Formula & Space group & Theory & Result \\
\hline
MgZnSn & No. 186 & r2SCAN meta-GGA & quadrupole coupling size (Zn) 5.09 MHz; highest NQR line (Zn) 1.53 MHz; field gradient Vzz (Sn) 4.20 ×10²¹ V/m²; field gradient's asymmetry (Sn) 0.00 \\
Rb(HF)(H2PO4) & Pna2_1, orthorhombic & r2SCAN meta-GGA & electron density of states mass 0.53 m_e; effective density of conduction states at 300 K 9.6e+18 per cm³; distance to the next conduction band 0.87 eV; hole mass 17 m_e; hole density of states mass 18 m_e; effective density of valence states at 300 K 1.8e+21 per cm³ \\
VMnP & No. 62 & r2SCAN meta-GGA & volume 11.9 Å³/atom \\
Y$_2$Co$_2$Ge$_2$C & No. 12 & r2SCAN meta-GGA & log moment slope with log volume 3.23; hydrostatic bulk modulus 116 GPa \\